First-principles data

crystal	symmetry	case	experimental value	method	electrical resistivity at 300 K [micro-ohm cm]
AlZrHf₂C₄	Pmmm	-	-	r2SCAN	28.8
IrMo₂Ti	F4̄3m	-	-	r2SCAN	47.1
ordered Hf₀.₅Zr₀.₅Ge	R3̄m	lattice fixed to that of HfTiGe₂	-	PBEsol	29.4
Ag₃Pt	P6₃/mmc	-	-	r2SCAN	2.8
MgAuPtAl	F-43m	-	-	r2SCAN	10.4
InPtRhSc	I4̄m2	-	-	PBEsol	8.3
Al₃Pd₂Ba	P6/mmm	lattice fixed to that of BaCu₂Al₃	-	PBEsol	34.6
C54 TiGe₂	-	-	resistivity = 20 μΩ cm	r2SCAN	13.7